Computed values

We ran DFT-r2SCAN on a Ga atom (bonded to 6 O; 3.90 Å from the defect) at an O vacancy holding one H (charge -1; as H on metal; the missing O was bonded to 1 In, 1 Ga and 1 Zn; nearest metals In at 1.5 Å, Ga at 1.6 Å, Ga at 2.6 Å, Ga at 3.5 Å and Ga at 3.6 Å) in amorphous-phase InGaZnO4 (remark: such values missed their lab check; a learned potential made the glass; the structure isn't a minimum in HSE06; metals trap two of the electrons, and in HSE06 such forms are almost never as stable as charge +1) and found that its ⁷¹Ga quadrupole coupling C_Q (eQV_zz/h) is 11.7 MHz and its EFG tensor asymmetry is 0.58.